compound & space group & theory & shear modulus [GPa] & Young's modulus [GPa] & measured \\
\hline
CaF2-type iron disilicide & - & DFT-r2SCAN & 37 & 104 & FeSi2 (Cmce): Young's modulus = 205 GPa \\
InEr3S6 & Pnnm & DFT-r2SCAN & 43 & 110 & - \\
monoclinic TaLaN$_{3}$ & Cm, no. 8 & DFT-r2SCAN & 65 & 169 & - \\
monoclinic Ta$_{2}$Zr$_{4}$C$_{5}$ & C2/m, no. 12 & DFT-PBEsol & 157 & 383 & - \\
chalcopyrite magnesium silicon phosphide & I$\bar{4}$2d, no. 122 & r2SCAN+rVV10 & 37 & 96 & - \\
K2CO3 & P21/c & r2SCAN+rVV10 & 16 & 41 & - \\
BaMg2Bi2 & P-3m1 & DFT-r2SCAN & 24 & 59 & - \\
monoclinic Pb$_{5}$S$_{2}$Br$_{6}$ & C2/m, no. 12 & r2SCAN+rVV10 & 12 & 31 & - \\
orthorhombic AgYBaSe$_{3}$ & Cmcm, no. 63 & DFT-r2SCAN & 24 & 62 & - \\
trigonal Sn$_{3}$Sr$_{9}$O$_{2}$ & P$\bar{3}$m1, no. 164 & r2SCAN+rVV10 & 34 & 79 & - \\
monoclinic SnCdCu$_{2}$TeSe$_{3}$ & Cm, no. 8 & DFT-r2SCAN & 21 & 57 & - \\
orthorhombic FeMnP$_{2}$ & Pmc2$_{1}$, no. 26 & DFT-r2SCAN & 128 & 298 & - \\
tetragonal Al$_{4}$V$_{2}$Zr & I4/mmm, no. 139 & DFT-r2SCAN & 99 & 233 & - \\
orthorhombic ZnNiSr & Pnma, no. 62 & DFT-r2SCAN & 22 & 57 & - \\
hexagonal Au$_{11}$Cu$_{54}$ & P$\bar{6}$, no. 174 & DFT-r2SCAN & 42 & 115 & - \\
tetragonal In$_{2}$AsTe & P4/mmm, no. 123 & DFT-r2SCAN & 34 & 86 & - \\
orthorhombic Cu$_{3}$Pd$_{2}$La$_{3}$ & Cmcm, no. 63 & DFT-r2SCAN & 17 & 47 & - \\
orthorhombic IrTaSi & Pnma, no. 62 & DFT-r2SCAN & 139 & 358 & - \\
orthorhombic Zn$_{2}$BaO$_{3}$ & Pna2$_{1}$, no. 33 & DFT-r2SCAN & 32 & 85 & - \\
orthorhombic InAu$_{5}$Pr$_{3}$ & Pmn2$_{1}$, no. 31 & DFT-r2SCAN & 22 & 60 & - \\
orthorhombic SnPOF$_{7}$ & Pbca, no. 61 & r2SCAN+rVV10 & 8 & 19 & - \\
Sm2Te3 & Pnma & r2SCAN+rVV10 & 30 & 77 & - \\
orthorhombic bismuth indate & Pna2$_{1}$, no. 33 & DFT-r2SCAN & 48 & 125 & - \\
tetragonal samarium arsenate & I4$_{1}$/amd, no. 141 & DFT-r2SCAN & 52 & 138 & - \\
tetragonal ZrLiGe & P4/nmm, no. 129 & DFT-r2SCAN & 55 & 135 & - \\
Ruddlesden–Popper Ti$_{2}$Sr$_{3}$O$_{7}$ & I4/mmm, no. 139 & r2SCAN+rVV10 & 95 & 238 & - \\
Zr3WN6 & Cmc21 & r2SCAN+rVV10 & 84 & 219 & - \\
rhombohedral Zr$_{3}$O$_{2}$ & R$\bar{3}$m, no. 166 & r2SCAN+rVV10 & 62 & 168 & - \\
hexagonal Ir$_{3}$W$_{2}$B$_{5}$ & P$\bar{6}$m2, no. 187 & DFT-r2SCAN & 73 & 203 & - \\
trigonal SnGdSbO$_{6}$ & P312, no. 149 & DFT-r2SCAN & 71 & 185 & - \\
Hf4BN2 & R-3m & DFT-r2SCAN & 137 & 337 & - \\
tetragonal BiZn$_{2}$Y$_{5}$ & I4/mcm, no. 140 & r2SCAN+rVV10 & 35 & 88 & - \\